{"formula": "SnCa₃", "sg": "P6₃/mmc", "case": "neutral vacant Sn site, 24-atom supercell, Sn-rich conditions", "xc": "r2SCAN meta-GGA", "formation energy [eV]": 4.21}
{"formula": "RbAgInCl6", "sg": "C2", "case": "neutral Ag interstitial, 27-atom cell, from the pure elements", "xc": "DFT (PBEsol)", "formation energy [eV]": -0.79}
{"formula": "SnS", "sg": "Amm2", "xc": "r²SCAN+rVV10", "density of states within about 0.4 eV of the Fermi level [states/eV per atom]": 0.051}
{"formula": "InSb₂O₄Br", "sg": "P4/mmm", "case": "neutral vacant Br site, supercell of 32 atoms", "xc": "PBEsol+D3(BJ)", "calculated widest gap near the Fermi level [eV]": 0.639, "calculated gap between filled and empty levels [eV]": 0.000}